DFT results

MACE-MPA-0+D3(BJ) (machine-learned potential) run on Cu2GaInS4 (I-4, #82) finished: volume = 19.7 Å³ per atom
DFT (PBE) run on ZnCdAl4O8 (F-43m, #216) finished: volume = 10.3 Å³ per atom